Simulation summary

| Compound | System | Method | EA [eV] |
|---|---|---|---|
| Sb2S3 | sheet | PBE+SOC | 5.29 |